1. chromium neptunium sulfide (CrNp2S6) (P21/c): r2SCAN meta-GGA magnetic moment 0.90 μB/atom
2. Sc-Co-Cu compound Sc2Co2Cu (P4/mbm): r2SCAN meta-GGA formation energy -0.11 eV/atom
3. Ba2GeS3F2 (Pnma): r2SCAN meta-GGA mean Bader charge (Ba) 1.62 e, mean Bader charge (Ge) 1.43 e, mean Bader charge (S) -0.99 e, mean Bader charge (F) -0.85 e
4. Fe-Zn compound FeZn2 (I41/amd): r2SCAN meta-GGA site moments (Fe) 2.80 μB